First-principles data

PaCuCsS4 [P21/m, no. 11]
functional: r2SCAN+rVV10
quadrupole coupling size (Cu): 24.1 MHz
highest NQR line (Cu): 13.5 MHz

Na2Ho2B2TeO10 [P21/c]
functional: r2SCAN meta-GGA
quadrupole coupling size (B): 2.63 MHz
highest NQR line (B): 1.35 MHz
field gradient Vzz (Te): 15.4 ×10²¹ V/m²
field gradient's asymmetry (Te): 0.29

KCeCuTe3 [Cmcm]
functional: r2SCAN+rVV10
quadrupole coupling size (Cu): 1.19 MHz
highest NQR line (Cu): 0.627 MHz

LaPd2Zn [R-3m]
functional: r2SCAN meta-GGA
quadrupole coupling size (Pd): 137 MHz
highest NQR line (Pd): 41.0 MHz
field gradient Vzz (Zn): 7.41 ×10²¹ V/m²
field gradient's asymmetry (Zn): 0.00
quadrupole coupling size (Zn): 21.9 MHz
highest NQR line (Zn): 6.56 MHz

ReLiNa2K2O6 [C2/m, no. 12]
functional: r2SCAN meta-GGA
quadrupole coupling size (Na): 3.12 MHz
highest NQR line (Na): 1.74 MHz
field gradient Vzz (Li): 0.33 ×10²¹ V/m²
field gradient's asymmetry (Li): 0.34
quadrupole coupling size (Li): 0.320 MHz
highest NQR line (Li): 0.163 MHz

Zn6ZrMg [Amm2, no. 38]
functional: r2SCAN meta-GGA
quadrupole coupling size (Zr): 11.2 MHz
highest NQR line (Zr): 3.18 MHz

ZrScMn2S6 [R3, no. 146]
functional: r2SCAN meta-GGA
quadrupole coupling size (Zr): 1.35 MHz
highest NQR line (Zr): 0.406 MHz

Co2Ni2Ir [C2/m]
functional: r2SCAN meta-GGA
quadrupole coupling size (Ni): 4.49 MHz
highest NQR line (Ni): 2.31 MHz

Ca2Pd2Hg [Immm]
functional: r2SCAN meta-GGA
quadrupole coupling size (Pd): 184 MHz
highest NQR line (Pd): 51.7 MHz

PdK5O2I [P4/mmm, no. 123]
functional: r2SCAN+rVV10
quadrupole coupling size (I): 21.8 MHz
highest NQR line (I): 6.53 MHz

Mo2RuPd [I4/mmm]
functional: r2SCAN meta-GGA
quadrupole coupling size (Ru): 1.05 MHz
highest NQR line (Ru): 0.315 MHz
field gradient Vzz (Pd): 1.41 ×10²¹ V/m²
field gradient's asymmetry (Pd): 0.00
quadrupole coupling size (Pd): 22.4 MHz
highest NQR line (Pd): 6.73 MHz

AlPt9Mn2 [P4/mmm, no. 123]
functional: r2SCAN meta-GGA
quadrupole coupling size (Al): 0.714 MHz
highest NQR line (Al): 0.214 MHz